Simulation summary

When a (110)-oriented surface of Rb-Au compound RbAu in #221 (11.9 Å film) is calculated with PBE, the ionization energy is 3.58 eV.